Simulation summary

- hydrogenated amorphous silicon carbide (a-SiC:H, 42 at.% H, Si40C44H60 cell), reaction Si-H + HBr → Si-Br + H2 of one molecule with one Si-H bond, at one 1.48 Å bond picked as typical, with the attacked Si bonded to 1 H, 1 C and 2 Si, and the leaving H to 1 Si, with the molecule beside it, before it reacts: r2SCAN+rVV10 (remark: the glass is a bond-switching model; other bonds change too; the molecule is no longer intact at the start) d(Si–H) between the attacked and leaving atoms 1.54 Å, distance of the molecule's bromine atom from the attacked silicon atom 4.42 Å, r(Br_mol···H_transferred) 3.28 Å, distance between the leaving H and the transferred H 2.17 Å